Calculated properties

Within r2SCAN+U, IrMnAc₂O₈ (P-1, no. 2) is found to have a hole effective mass along b of 0.75 m_e and a m*_h (18° off [101]) of 22 m_e. ordered K₀.₂Na₀.₈F (C2/m, no. 12) was studied in DFT (r2SCAN), where its hole effective mass along b equals 8.7 m_e, its hole effective mass m_h* at 4° from [100] equals 9.6 m_e and its hole mass 4° off the ab-plane normal equals 12 m_e. Within DFT (r2SCAN), ScCs₂F₅ (P4/mmm, no. 123) is found to have a m_h* (ab plane) of 27 m_e and a hole eff. mass (c direction) of 9.7 m_e. CaO₄ (P2/m, no. 10) was studied in r2SCAN+rVV10, where its hole effective mass along b equals 0.80 m_e and its a-axis hole effective mass equals 3.0 m_e. NaLiHgSe2 (C2/m) was studied in r2SCAN+rVV10, where its hole effective mass along b equals 0.21 m_e, its effective mass of holes in the [101] direction equals 1.8 m_e and its hole effective mass at 25 degrees from the crystallographic c direction equals 15 m_e. Within DFT (r2SCAN), Ag2Mg2TeO6 (C2/m) is found to have an effective mass of holes in the [10−1] direction of 1.1 m_e, a hole effective mass along b of 1.9 m_e and a m*_h (9° off [101]) of 6.7 m_e. Within r2SCAN+U, LiSrCrF6 (P312) is found to have a m_h* (ab plane) of 45 m_e and a hole eff. mass (c direction) of 22 m_e. V₂HfNa₃Se₆ (C2/m, no. 12) was studied in DFT (r2SCAN), where its hole effective mass along b equals 1.8 m_e, its hole effective mass m_h* at 9° from [100] equals 2.3 m_e and its hole mass 9° off the ab-plane normal equals 7.5 m_e.